Calculated properties

compound	space group	case	functional	remark	result
beta-CsBiS2	P21/c, monoclinic	(0 0 1)-oriented surface, film 3.6 angstroms in thickness	DFT-HSE06	-	surface energy 0.20 J/m²
SmZn2Al2	I4/mmm, tetragonal	(1 0 0)-oriented surface, film 4.1 angstroms in thickness	DFT-PBEsol	not the ground state	density of states within about 0.2 eV of the Fermi level 2.619 states/eV per atom; spin polarisation near the Fermi level 67.11 %; largest spin moment on one atom 5.697 μB
Ca6Pt5Au	Immm	-	MACE-MPA-0 (machine-learned potential)	-	volume 21.6 Å³ per atom
NaBH3	P-1, triclinic	(1 1 0)-oriented surface, film 11.2 angstroms in thickness	r²SCAN+D3(BJ)	-	surface energy 0.30 J/m²